- O as an interstitial at the interface of Ge on Si0.25Ge0.75(001), 1.59×10¹⁴ per cm²: DFT-HSE06 (remark: the alloy is an ordered stand-in) energy of an interstitial in Si$_{0.25}$Ge$_{0.75}$ away from the interface, relative to the main interface site -0.02 eV, relative energy of the interface interstitial (main interface site as zero) 0.00 eV, energy difference, interstitial in the Ge interior minus principal interface site 1.80 eV
- ZrMo2 on 4H-SiC(000-1): DFT-r2SCAN γ$_{int}$ 0.51 J m⁻²
- crystalline Ag$_{3}$Pt deposited on a-ZrO$_{2}$, with 4.5 O/nm² at the interface: r2SCAN with HSE06 band edges (remark: a learned potential made the glass; doubtful) p-type SBH 1.948 eV
- amorphous Ba0.6In0.4O1.2 on 4H-SiC: DFT-r2SCAN (remark: a learned potential made the glass) volumetric mass density of the gate dielectric 5.641 g/cm³, insulator ε$_{∞}$ 3.708
- Te(10$\bar{1}$0)/TiCoSb(100) junction: r2SCAN+rVV10 separation work 1.64 J m⁻², shortest nearest-neighbor distance across the interface 2.42 Å, interface dipole Δ 0.51 eV
- FePt(001)/YOF(0001) junction: r2SCAN+rVV10 (remark: this method failed a lab check: work of separation) separation work 0.64 J m⁻²
- crystalline NbOs deposited on a-ZrO$_{2}$: r2SCAN with HSE06 band edges (remark: a learned potential made the glass; doubtful) p-type SBH 3.908 eV
- HfGe$_{2}$/AlAs(001) Schottky contact: DFT-r2SCAN γ$_{int}$ 0.02 J m⁻²